Computed values

formula & space group & case & theory & theoretical min. direct gap [eV] \\
\hline
Cu$_2$SiSe$_3$ & Cc, No. 9 & (010) surface, 17.4 Å slab & TASK & 1.063 \\
Cd$_2$Hg$_2$ZnSe$_5$ & I-4m2, No. 119 & - & HISS & 1.091 \\
wurtzite MgS & P63mc & (11-20) surface, 14.1 Å film & HSEsol & 4.414 \\
Hg2ZnSTe2 & I-4m2 & (100) surface, 10.9 Å film & hybrid DFT (HSE06) & 1.269 \\
Sr$_2$SiO$_4$ & Fddd, No. 70 & (010) surface, 10.2 Å slab & DFT (PBEsol) & 2.689 \\
Sr2HgGe & Fm-3m & (110) surface, 10.9 Å film & DFT (r2SCAN) & 0.405 \\
Ba$_4$SbTe$_2$Br & I4/mmm, No. 139 & (100) surface, 6.9 Å slab & hybrid DFT (HSE06) & 1.587 \\
La$_2$TaN$_3$O & Immm, No. 71 & (100) surface, 4.0 Å slab & HISS & 2.590 \\